LAK on r²SCAN geometries run on amorphous indium gallium zinc oxide with an atomic ratio of In:Ga:Zn = 1:4:1, O atom (bonded to 1 In and 2 Ga at 1.83 to 2.14 Å) (the 3rd highest in coupling of 3 such), defect-free, quenched sample 2 (remark: such values missed their lab check; a learned potential made the glass) finished: ¹⁷O quadrupolar coupling constant C_Q = 4.75 MHz
HISS run on N_O defect in amorphous InGaZnO4 with a low mass density of 5.53 g cm⁻³, at an O site originally bonded to Ga at 1.81 Å, Ga at 1.90 Å, In at 2.14 Å (remark: a learned potential made the glass; not checked against measurements, and a related check on crystals missed; a single hole may be bound too weakly; one site in one model) finished: effective correlation energy U_eff = 1.20 eV
r²SCAN+rVV10 run on single HCl molecule on freestanding graphene with a pore formed by removing one six-carbon ring and capping each of the 6 edge atoms with one H, at the transition state for passing through finished: minimum molecule–sheet distance d(H_mol–C_sheet) = 2.05 Å, Cl-H bond length in the molecule = 1.298 Å, average in-plane displacement of the opening's nearest atoms away from the guest = 0.12 Å, maximum displacement magnitude u_max among sheet atoms = 1.42 Å, strain energy of the sheet = 0.99 eV, total magnetic moment μ_tot (spin contribution) = 0.00 Bohr magnetons
r²SCAN+rVV10 run on amorphous Si-O-C network in which 9% of the atoms are C and none are H (model stoichiometry Si42C10O64), reaction Si-C + H2 → Si-H + H-C of one molecule with one Si-C bond, at one 1.98 Å bond picked for a low transition state and for a low product, with the attacked Si bonded to 3 O and 1 C, and the leaving C to 4 Si at angles of 108°, 108° and 120° to the bond (remark: the glass is a bond-switching model) finished: ZPE(pre-reaction complex) − ZPE(free molecule) − ZPE(empty glass) = 0.05 eV, ΔE_ZPE for the reaction (starting from the free gas and the empty glass) = 0.30 eV
PBEsol ΔSCF on r²SCAN+rVV10 geometries run on bare Rh(111) slab, surface Rh atom (bonded to 9 Rh, and to C and Al of the adsorbate; 0.2 Å above the adsorbate-free surface's top heavy atom) beside reacted AlHMe2 (split into C2H6Al (on Rh) and H (on Rh)), coverage 1.01 per nm² (remark: its lab check passed, but had no case like this; other products may be lower) finished: binding energy Eb of the rhodium 3d5/2 level with respect to the Fermi energy after calibration to one experimental line = 307.13 eV, binding energy offset of the rhodium 3d5/2 photoemission peak from the substrate's own peak = -0.09 eV
r²SCAN-D4//ωB97X-D3(BJ) run on gas-phase silylation Rh(EtCp)(chd) + SiH4 → Rh(SiH3)(chd) + EtCpH, EtCpH: 1-ethylcyclopentadiene, chd: 1,3-cyclohexadiene (remark: not checked against measurements; part of the path wasn't followed, so the barrier may be higher) finished: enthalpy of the singlet transition state for step 1 of 2 relative to the separated reactants at 298 K = 111.4 kJ mol⁻¹
LDA run on tetragonal (P42/nmc) ZrO2 with Gd on 6.25% of the cation sites, Sc on 6.25% of the cation sites and compensating vacancies on 3.12% of the O sites, stress-free, one quasi-random Zr28Gd2Sc2O62 cell (remark: the same calculation in r2SCAN+rVV10 missed its lab check) finished: mean strain-clamped static permittivity, electronic plus ionic = 33.7, lowest principal low-frequency permittivity at constant strain, electronic plus ionic = 26.5, median principal value of the static relative permittivity tensor, constant strain = 32.4, largest principal static relative permittivity ε^S = 42.1
RPBE on r²SCAN geometries run on amorphous Ru50Ti50 with one ruthenium atom removed, mean over sites (remark: not checked against measurements; a learned potential made the glass; sites were chosen for an easy hop of the host's atom) finished: E_form with bulk Ru as the reference = 1.40 eV
r²SCAN+rVV10//rev-vdW-DF2 run on formation of NH2* and H* from NH3* on the Ir(111) slab with EtCp preadsorbed at a surface density of 1.9 nm⁻², 1.61 nm² cell (remark: the same calculation in rev-vdW-DF2 missed its lab check on clean surfaces' barriers) finished: forward barrier Ea,fwd, referenced to the adsorbed reactant = 1.24 eV, reverse Ea relative to isolated adsorbed products = 0.91 eV
r²SCAN+rVV10 run on adsorbate-free Ge(001)-(2×1), neutral In atom on Ge's site, 1.28 nm² cell finished: average indium–host bond length in the first atomic layer of the surface = 2.68 Å, mean distance from In in the second atomic layer to its bonded host neighbours = 2.67 Å, mean length of the In atom's bonds to the host (in the third atomic layer (between the dimer rows)) = 2.61 Å, mean length of the In atom's bonds to the host (in the fourth atomic layer (between the dimer rows)) = 2.59 Å, mean length of the In atom's bonds to the host (in the fourth atomic layer (under a dimer row)) = 2.59 Å, mean bond length ⟨d(In–host)⟩ for In at a site in the 6th atomic layer = 2.57 Å
r²SCAN ΔSCF on r²SCAN+rVV10 geometries run on hydroxylated α-cristobalite SiO2(101) (single silanols, 4.9 OH/nm²), N atom (in C9H22N3, which has no bond to the surface; bonded to H and 2 C; donating an H bond to O) of reacted N,N'-diisopropyl-N'',N''-dimethylguanidine (turned into C9H22N3 (with H from the slab, with no bond to the surface)), coverage 0.61 per nm² (remark: its lab check passed, but had no case like this; other products may be lower) finished: N 1s binding energy (referenced to the vacuum level of the adsorbate-free surface, calibrated to one measured line) = 405.20 eV
r²SCAN+rVV10 run on Ru(0001) (clean surface), reaction C6H15O3Si* + H2 → Si(nPr)(OMe)3 + H* at a full inhibitor layer of trimethoxy(propyl)silane (bound by Si(nPr)(OMe)3 → SiC6H15O3* + ½ H2; 1.9 per nm²), 1.57 nm² cell (remark: this method missed its lab check on layers' densities and losses; a barrierless path may exist; a higher saddle may lie on the way; the adsorbed molecule has a nearly broken bond; the reference surface relaxed to a lower form) finished: activation energy Ea referenced to the adsorbed state = 0.00 eV
PBE0-D3(BJ)/SMD//B3LYP-D4 with no outer waters run on aqueous conversion of [In(C3H4N2)(H2O)5]³⁺ (octahedral, singlet, ligand bound by 1 ring N, protonated at ring N) to [In(C3H4N2)(H2O)6]³⁺ (pentagonal bipyramidal, singlet, ligand bound by 1 ring N, protonated at ring N), balanced by liquid water; ligand, in any protonation state: imidazole (remark: not checked against measurements) finished: ΔG°(25 °C) = 22.9 kJ mol⁻¹
LAK + Landauer transport run on interstitial O solute at the (011) twin grain boundary in C54-type TiSi2, 0.88 solute atoms per nm², with a the shortest axis and c the longest (remark: the same calculation in r2SCAN missed its lab check on pure metals' clean boundaries; may not be converged) finished: solute-induced increase in specific grain boundary resistance = 0.217 fΩ m², specific resistance = 1.03 fΩ m², electron reflection coefficient R (mean) = 38.7 %, G/A (Landauer) = 0.3771 ×10¹⁵ S/m²
HSE06 run on interstitial O near the interface of amorphous HfO2 on amorphous In3GaZn2O8, 1.8 Å into the amorphous In3GaZn2O8 from interface 1, bonded to 1 Hf + 1 In + 1 O at charge +2, bonded to 2 Hf + 1 Zn at charge -2, Fermi level at the VBM of amorphous In3GaZn2O8, against O2 molecules (remark: one site in one model; not checked against measurements) finished: defect formation energy in charge state 0 = 0.76 eV
r²SCAN+rVV10//rev-vdW-DF2 run on SiF adsorbate layer on the Si termination of TiSi(210) (axis convention b < c < a), 0.97 nm² cell (remark: not checked against measurements) finished: mean formation energy per adsorbate at 1.0 per nm², referenced to HF(g), SiH4(g) and H2(g) = -0.97 eV, mean formation energy per adsorbate at 6.2 per nm², referenced to HF(g), SiH4(g) and H2(g) = -1.55 eV, mean formation energy per adsorbate at 8.2 per nm², referenced to HF(g), SiH4(g) and H2(g) = -1.50 eV, mean formation energy per adsorbate at 10.3 per nm², referenced to HF(g), SiH4(g) and H2(g) = -1.47 eV, mean formation energy per adsorbate at 12.3 per nm², referenced to HF(g), SiH4(g) and H2(g) = -1.38 eV, mean formation energy per adsorbate at 13.3 per nm², referenced to HF(g), SiH4(g) and H2(g) = -1.28 eV